Simulation summary

With r²SCAN, we obtain for the gold–hydrogen complex (Au_{Si}–H_{i}) in diamond cubic silicon (space group Fd-3m) (charge +1, C1 symmetry, local vibrational mode: the highest of 2, mainly a stretch of Au-H) (remark: a nearby empty level may soften the modes too much) a harmonic frequency of 1512 cm-1, a harmonic mode frequency ω (64-site supercell, Brillouin zone sampled at one point) of 1471 cm-1 and a harmonic frequency with the defect's H replaced by D of 1073 cm-1.
With rev-vdW-DF2, we obtain for the band of the bend of CH bonded to two C (mixed with the skeletal bend at C bonded to two C and Si; the 6th highest in wavenumber of 7 such; one mode per cell) at the reacting site after the step O-H* + SiPh(OMe)3 → O-SiPh(OMe)2* + MeOH on α-cristobalite SiO2(101) with 4.9 single silanols per nm² (1.6 nm² cell) (remark: such values missed their lab check in r2SCAN+rVV10; the product may have lower forms) a harmonic vibrational frequency of 731 cm-1.